Mn8Ge (Fmmm)
functional: r2SCAN meta-GGA
shear modulus G: 36 GPa
elastic modulus: 94 GPa

trigonal K2S2O6 (P321)
functional: r2SCAN+rVV10
enthalpy of formation: -1.81 eV/atom
measured: formation enthalpy = -413.6 kcal/mol (298 K)

ilmenite-type ZnTiO3 (R-3)
functional: r2SCAN+U+rVV10
theoretical smallest valence-to-conduction band separation at the same k-point: 3.59 eV
measured: band gap = 3.06 eV

orthorhombic LuInO3 (Ibca), temperature: 300
functional: r2SCAN meta-GGA
lattice thermal conductivity along the most conductive direction at 300 K (BTE, r2SCAN): 10.97 W/m-K
average lattice thermal conductivity κL at 300 K without isotope scattering (Boltzmann transport equation, r2SCAN): 10.35 W/m-K
r2SCAN BTE 4ph share of heat-carrying phonon scattering at T = 300 K: 3.2 %
phonon mean-free-path at a normalised accumulated thermal conductivity of 0.5 at 300 K (Peierls–Boltzmann equation, r²SCAN): 113.1 nm
r2SCAN phonon thermal conductivity in the a direction at 300 K from Boltzmann transport theory: 10.97 W/m-K
b-axis κl at T = 300 K obtained by solving the BTE with the r²SCAN functional: 10.39 W/m-K

monoclinic Ga4V2O9 (C2/m)
functional: r2SCAN meta-GGA
average volume per atom: 10.7 Å³/atom

orthorhombic SrO2 (Immm)
functional: G0W0 with spin-orbit coupling
theoretical band gap Eg: 5.61 eV

tetragonal Ca11(CN2)2N6 (P4_2/mnm)
functional: r2SCAN meta-GGA
enthalpy of formation: -0.99 eV/atom

rhombohedral CaSb3O6 (R-3)
functional: r2SCAN meta-GGA
enthalpy of formation: -1.65 eV/atom

orthorhombic Ca3Bi2O (Cmcm)
functional: HSE06 hybrid DFT
enthalpy of formation: -1.56 eV/atom

hexagonal BaRh (P6_3/mmc)
functional: rev-vdW-DF2
enthalpy of formation: -0.17 eV/atom

Pr3BiTe2 (Cmmm)
functional: r2SCAN+rVV10
shear modulus G: 30 GPa
elastic modulus: 77 GPa

monoclinic Ti3W (P2_1/m)
functional: Meep, on r2SCAN
dense-line contrast of the mask: 92.6 %
mask-induced best-focus difference between two pitches: 14.8 nm